DFT results

GeSi3C3Sn (P3m1) (at 3 GPa) was studied in r²SCAN+rVV10, where its density of states within about 0.2 eV of the Fermi energy equals 0.193 states/eV per atom.
ThCr2Si2-type Co2TlS2 was studied in vdW-DF-cx, where its computed bandgap energy equals 0.00 eV.
Within MACE-MPA-0 (machine-learned potential), rhombohedral TiBiFe2O6 (R3) (remark: not the ground state) is found to have a minimum optical phonon frequency ω_min at the Γ point (imaginary modes negative) of 103.5 cm^-1.
Within PBE, trigonal TaNbC (P3m1) (P3m1 chemical order, 10% hetero-pairs) is found to have a density of 11.27 g/cc, an average distance from each atom to its closest neighbor of 2.195 Å, an a of 3.127 Å and a c-axis length of 24.88 Å.
Within PBE, PtNiCu2Al4 (Pmmm) (-1% biaxial strain in the (001) plane) is found to have an atomic volume of 13.4 Å³/atom.
Co2PdPtNi2 (P3m1) (+0.8% uniaxial strain along [0001]) was studied in PBEsol, where its atomic volume equals 12.2 Å³/atom.
Within MS2, NbN (P63mc) (remark: doubtful: it includes the strain energy of another functional's geometry) is found to have a total energy with respect to the P63/mmc structure (form 1) of 246.2 meV/atom.
Within r2SCAN, orthorhombic SiO2 (Cmcm) (+1% equibiaxial strain in (100)) is found to have a strain energy E_s of 1.058 meV/atom and a direction-averaged in-plane stress σ_ip (positive for tension) of 0.742 GPa.